DFT results

| compound | symmetry | case | theory | remark | result |
|---|---|---|---|---|---|
| Mo4Ni3 | Cmmm, orthorhombic | Fe-on-Mo substitution (FeMo) (15-fold site), 1 in 16 | DFT-LDA | doubtful: the cells may be in different spin or electronic states, so their differences needn't come from the stated change | average DOS within approximately ±0.4 eV of the Fermi level 1.146 states/eV per atom |
| Fe3Pd4Ni | C2/m, monoclinic | Co-on-Fe substitution (CoFe) (next to 4 Fe and 8 Pd), 1 in 12 | DFT (PBEsol) | - | average DOS within approximately ±0.4 eV of the Fermi level 0.875 states/eV per atom; spin polarization ratio near the Fermi energy -58.02 %; net magnetic moment of the simulation cell (spin only) 43.08 μ_B; largest single-site spin moment (m_max) 3.169 μ_B |
| PtNi3Si2 | P4mm, tetragonal | neutral Si vacancy (VSi) (next to 8 Ni and 1 Pt), 24-atom cell | HSE06 hybrid DFT | - | average DOS within approximately ±0.4 eV of the Fermi level 0.289 states/eV per atom |
| TiNbSi2As2 | P4mm | - | HSE06 hybrid DFT | - | average DOS within approximately ±0.4 eV of the Fermi level 0.239 states/eV per atom |
| Hf3Ti2W3C4 | P3m1, trigonal | neutral C interstitial (C_i), 48-atom cell | optPBE-vdW | doubtful: the cells may differ in a second way, such as a distortion that only some of them made, so their differences needn't come from the stated change | average DOS within approximately ±0.4 eV of the Fermi level 0.685 states/eV per atom |
| D024 TiPd3 | P63/mmc, hexagonal | Gd-on-Ti substitution (GdTi) (site 2 of 2), 1 in 12 | r2SCAN meta-GGA | doubtful: the average over energy may be far from the value at the Fermi level itself, and can even change the other way | average DOS within approximately ±0.4 eV of the Fermi level 0.326 states/eV per atom |
| ScCu4In | F-43m | Ni substituting for Cu, 1 in 16 | r²SCAN+rVV10 | - | average DOS within approximately ±0.4 eV of the Fermi level 0.364 states/eV per atom |
| Ag3GeS4 | I-42m | P substituting for S, 1 in 16 | r²SCAN+D3(BJ)+SOC | - | average DOS within approximately ±0.4 eV of the Fermi level 0.506 states/eV per atom |
| SrCaSi4 | P-3m1, trigonal | Na-on-Ca substitution (NaCa), 1 in 4 | vdW-DF-C09 | - | average DOS within approximately ±0.4 eV of the Fermi level 0.204 states/eV per atom |
| TiAgCuAl9 | P4mm | Cd substituting for Al (next to 8 Al, 2 Cu and 2 Ti), 1 in 36 | TM | - | average DOS within approximately ±0.4 eV of the Fermi level 0.404 states/eV per atom |
| Au5Ag5Sn2 | C2/m, monoclinic | - | DFT (PBEsol) | - | average DOS within approximately ±0.4 eV of the Fermi level 0.284 states/eV per atom |
| Ru3IrCu2Al6 | P4/mmm | - | r²SCAN+rVV10 | - | average DOS within approximately ±0.4 eV of the Fermi level 0.450 states/eV per atom |
| AgCu4Sn | F-43m, cubic | - | MS-PBEl | - | average DOS within approximately ±0.4 eV of the Fermi level 0.366 states/eV per atom |
| Ni6InAl | P4/mmm, tetragonal | - | r2SCAN meta-GGA | - | average DOS within approximately ±0.4 eV of the Fermi level 0.690 states/eV per atom; spin polarization ratio near the Fermi energy -48.53 %; largest single-site spin moment (m_max) 0.431 μ_B |
| IrCo6Pt | Pmmm | - | DFT (PBEsol) | - | average DOS within approximately ±0.4 eV of the Fermi level 1.259 states/eV per atom; spin polarization ratio near the Fermi energy -35.61 %; largest single-site spin moment (m_max) 1.770 μ_B |
| MoPtPdNi | P4mm, tetragonal | neutral Mo vacancy (VMo), 32-atom cell | r2SCAN meta-GGA | - | average DOS within approximately ±0.4 eV of the Fermi level 0.884 states/eV per atom |
| Sr4TaTi3O12 | Im-3m, cubic | neutral B at an interstitial site (B_i), 40-atom cell | DFT (PBEsol) | - | average DOS within approximately ±0.4 eV of the Fermi level 0.219 states/eV per atom |
| CoTeBr | Pmmn, orthorhombic | neutral Br on the Te site (BrTe), 24-atom cell | DFT-LDA | - | average DOS within approximately ±0.4 eV of the Fermi level 1.098 states/eV per atom; net magnetic moment of the simulation cell (spin only) 0.008 μ_B; largest single-site spin moment (m_max) 0.004 μ_B |
| TiCuAl | I4mm, tetragonal | - | HISS | - | average DOS within approximately ±0.4 eV of the Fermi level 0.451 states/eV per atom |
| Mg4NiCu2 | R-3m, rhombohedral | neutral Mg on the Ni site (MgNi), 28-atom cell | AM05 | - | average DOS within approximately ±0.4 eV of the Fermi level 0.364 states/eV per atom |
| Sc4InSnC2 | P-6m2, hexagonal | - | HSE06 hybrid DFT | - | average DOS within approximately ±0.4 eV of the Fermi level 0.232 states/eV per atom |
| CrCo3 | Pm-3m, cubic | - | r2SCAN meta-GGA | - | average DOS within approximately ±0.4 eV of the Fermi level 1.133 states/eV per atom; spin polarization ratio near the Fermi energy -12.63 % |
| V3Mo2Pd | P4/mmm, tetragonal | - | HISS | - | average DOS within approximately ±0.4 eV of the Fermi level 0.678 states/eV per atom |
| La2YGaN | P4/mmm, tetragonal | neutral Ga on the La site (GaLa), 30-atom cell | r2SCAN meta-GGA | - | average DOS within approximately ±0.4 eV of the Fermi level 0.564 states/eV per atom |